Simulation summary

formula & space group & system & theory & remark & result & observed \\
\hline
Sc6TaNbO14 & C2 & - & r²SCAN & doubtful: the cell and its end members may not have kept one structure & energy relative to the composition-weighted average of Sc3TaO7 and Sc3NbO7 in their C2221 forms -0.068 meV per atom & - \\
rock-salt CaTe & Fm-3m & - & WC & doubtful: it includes the strain energy of another functional's geometry & formation enthalpy -1.7 eV atom⁻¹ & formation enthalpy = -263.6 kJ/mol (B1, 298.15 K) \\
ordered NaMnAs0.5Sb0.5 & P4mm & - & LDA & - & highest spin magnetic moment among all atomic sites 3.335 μ_B & - \\
BN & P-6m2 & 2D slab, 2L & LDA & - & cleavage energy 0.3 J m-2 & - \\
ordered Ga0.25Al0.75As & Pm & neutral oxygen at an interstitial site (O(i)), 32-atom supercell, referenced to the pure elements & PBE+D3(BJ) & doubtful: it includes the strain energy of another functional's geometry & defect formation enthalpy ΔH_f -1.7 eV & - \\
IrTe2 & C2/m & (001) surface, 8.8 Å film & r²SCAN & - & density of electronic states g(E) within roughly 0.2 eV on either side of the Fermi level 0.289 states/eV per atom & - \\
cesium sodium tantalum sulfide Cs2NaTaS4 & Fddd & - & PBEsol & - & harmonic mean of the directional hole effective masses 2.660 m_e & - \\
LiTiO2 & I41/amd & (100) surface, 10.2 Å film & PBEsol & - & WF 2.2 eV & - \\
beta-Pd3Mg & - & - & PBEsol & - & volume 15 Å³ per atom & - \\
ordered Hf0.5Zr0.5N & P4/nmm & - & PBE & - & density of electronic states g(E) within roughly 0.4 eV on either side of the Fermi level 0.315 states/eV per atom & - \\
Hf3SiO8 & Immm & - & SevenNet-l3i5 (machine-learned potential) & - & volume 11 Å³ per atom & - \\
Ta2BP & - & (11-20)-oriented slab, approximately 8 Å thick, indexed in the ordered unit cell, with C on the outermost B sites & PBEsol & - & WF 4.3 eV & - \\
Li2ClI & R-3m & (11-20) surface, 10.0 Å film & RPBE & - & γ_surf 0.2 J m-2 & - \\
Al2InN2As(11-20) slab & P3m1 & film 7.0 angstroms in thickness & r²SCAN+D3(BJ) & - & ionisation energy 4.8 eV & - \\
B1 PbS(001) slab & - & film 8.9 angstroms in thickness & PBEsol & - & γ_surf 0.3 J m-2 & - \\
hafnium molybdenum nitride HfMoN2 & P-6m2 & (11-20) face, film 5.4 angstroms in thickness & PBEsol & - & WF 3.5 eV & - \\